Formula & Case & Method & Remark & Formation energy (against H2O(g) and H2(g)) [eV] \\
\hline
atomic O on acac-precovered Ru(0001) (2.5 acac/nm²) & 1.59 nm² cell, acac: acetylacetonate & RPBE//rev-vdW-DF2 & the same calculation in rev-vdW-DF2 missed its lab check on clean surfaces & -0.31 \\